When the reaction Mo(CH2CHCH2)Cp(CO)2* + O* → Mo(cyclo[CCHCHCHCH])(CH2CHCH2)(CO)2* + OH* on Mo(110) is calculated with harmonic transition-state theory on r²SCAN+rVV10//rev-vdW-DF2 (remark: the same calculation in rev-vdW-DF2 missed its lab check on barriers), the log10 of the forward rate coefficient in s⁻¹ per surface site at 200 °C, for unit coverages of the reactants is -4.9, the log10 of the forward rate coefficient in s⁻¹ per surface site at 300 °C, for unit coverages of the reactants is -1.9, the log10 of the forward rate coefficient in s⁻¹ per surface site at 400 °C, for unit coverages of the reactants is 0.3 and the log10 of the reverse rate constant in s⁻¹ at 300 °C, per site at unit coverages is 0.8.
We ran HSE06 on r²SCAN geometries on a Zn atom (bonded to 4 O at 1.90 to 2.12 Å) in amorphous oxide of In and Zn in the atomic ratio 2:1 (non-defective cell, melt-quench realization 2) (remark: such values missed their lab check; a learned potential made the glass) and found that its C_Q(⁶⁷Zn) is 21.6 MHz.
When the reaction O-H* + EtI → O-C2H5* + HI (EtI = iodoethane) on methylated a-SiO₂ slab modeling SiOCH, bearing 2.8 Si-CH₃ groups and 1.4 OH groups per nm² (10 Pa gas pressure, 1.45 nm² cell) is calculated with transition-state theory on optB88-vdW//r²SCAN+rVV10 (remark: r2SCAN+rVV10 missed its lab check on sticking probabilities; one patch of a glass that a learned potential made; the slab may have a lower form), the activation energy for reaction out of the adsorbed state from the Arrhenius equation at 250 °C is 1.98 eV, the base-10 logarithm of the unimolecular rate constant from the adsorbed state in s⁻¹ at 250 °C is -6.1, the log10 of the reverse rate constant in s⁻¹ at 250 °C is -1.5 and the log10 of the reactive uptake coefficient at 250 °C is -16.7.
When Sc-doped m-ZrO₂ (P21/c), 6.25 cat% Sc, with 1.56% compensating O vacancies (coherent with the (111) plane of the polar phase at +1% biaxial strain, in its own most stable orientation, one SQS supercell (Zr₃₀Sc₂O₆₃)) is calculated with DFT-PBEsol (remark: not checked against measurements), the computed band gap (counting any defect levels) is 3.50 eV.
When an O atom (bonded to 2 In and 2 Zn; to 1 In, 1 Ga and 1 Zn without the defect; 1.63 Å from the defect) at an O vacancy (charge +2; the missing O was bonded to 3 In and 1 Zn; nearest metals In at 2.1 Å, Zn at 2.2 Å, In at 2.4 Å, In at 2.9 Å and Ga at 3.0 Å) in InGaZnO₄ in the amorphous phase is calculated with DFT (r2SCAN) (remark: not checked against measurements; a learned potential made the glass; without the cell's charged background, about 0.2 eV higher per unit of positive charge; with the core hole its sign may differ), the O 1s XPS binding energy shift (initial-state approximation) referenced to the mean of all O sites in the defect-free film is 0.29 eV and the defect-induced initial-state shift in the O 1s binding energy of the same atom is 0.51 eV.
We ran binary-encounter-Bethe (BEB) theory on Hartree-Fock orbitals with an ωB97M-V threshold on gaseous Rh(NH2) (name: amidorhodium) (remark: not checked against measurements; Hartree-Fock's electronic state may differ from DFT's) and found that its electron-impact ionization rate constant (Maxwellian EEDF, Te = 2 eV) is 6.2e-16 m³/s, its electron-impact ionization rate constant (Maxwellian EEDF, Te = 3 eV) is 3.7e-15 m³/s, its electron-impact ionization rate constant (Maxwellian EEDF, Te = 5 eV) is 1.8e-14 m³/s and its electron-impact ionization rate constant (Maxwellian EEDF, Te = 10 eV) is 7.6e-14 m³/s.
We ran PBEsol on r²SCAN+rVV10 geometries on a (111) superlattice of perovskite SrTiO3 and SrSnO3 (2 and 2 cation planes in turn, stress-free, space group Pc, pseudocubic axes a ≤ b ≤ c) (remark: not checked against measurements) and found that its site-averaged aa component of the Sn Born effective charge tensor is 4.73 e, its ⟨Z*bb⟩ of Sn is 4.74 e, its average Born effective charge of Sn along the c axis is 4.74 e, its site-averaged aa component of the O Born effective charge tensor is -2.69 e, its ⟨Z*bb⟩ of O is -2.71 e and its average Born effective charge of O along the c axis is -2.71 e.
We ran RPBE-D3//r²SCAN+rVV10 on AlCl₃ on amorphous Al₂O₃ with 7.2 OH/nm² (coverage 0.90 × 10¹⁴ cm⁻², molecular state) (remark: not checked against measurements; one small patch, and a learned potential made the glass; the surface is metastable, as it has a lower form; a bond of the surface opens) and found that its adsorption energy referenced to half a gas-phase Al₂Cl₆ molecule is -1.75 eV.
When the band of the antisymmetric deformation of SiH3 bonded to C (mixed with the umbrella of SiH3 bonded to C; 2 modes per cell) at the reacting site after the step SiH4(g) → SiH3* + H* (at the two atoms of one dimer (bare Si and bare C)) on pristine Si(001)(2×1) (cell covering 2.4 square nanometres) is calculated with DFT-PBEsol (remark: not checked against measurements; the product may have lower forms), the IIR per cell (E ⊥ surface) is 0.1 km/mol.
We ran LAK on r²SCAN+rVV10 geometries on 2H-WS2 (P63/mmc) with Cl on 2.08% of the S sites (7.7×10²⁰ cm⁻³) (bulk layered crystal, periodic array of neutral dopants, at the undoped r2SCAN+rVV10 lattice, no spin-orbit coupling) (remark: the same calculation in HSE06 missed its lab check; its carriers are neither clearly free nor bound) and found that its computed dopant-induced band-gap change ΔEg between host-derived band edges is -0.042 eV.
We ran r²SCAN (VASP) on substitutional Si on the Al site at the (111) intrinsic stacking fault in aluminum nitride (space group F4̄3m) (charge state +1) (remark: not checked against measurements; uncertain by about 0.02 eV from the potential step across the fault) and found that its dopant segregation energy at the site closest to the fault plane, taken from the side of the polar fault with the lower dopant energy, negative values meaning segregation is favored is 0.264 eV and its dopant segregation energy at the most favorable site near the fault, taken from the side of the polar fault with the lower dopant energy, negative values meaning segregation is favored is 0.058 eV.
When gaseous YBr2(NH2) (name: amidodibromoyttrium) is calculated with binary-encounter-Bethe (BEB) theory on Hartree-Fock orbitals with an ωB97M-V threshold (remark: not checked against measurements; Hartree-Fock's electronic state may differ from DFT's), the electron-impact ionization rate constant (Maxwellian EEDF, Te = 2 eV) is 4.8e-16 m³/s, the electron-impact ionization rate constant (Maxwellian EEDF, Te = 3 eV) is 4e-15 m³/s, the electron-impact ionization rate constant (Maxwellian EEDF, Te = 5 eV) is 2.5e-14 m³/s and the electron-impact ionization rate constant (Maxwellian EEDF, Te = 10 eV) is 1.2e-13 m³/s.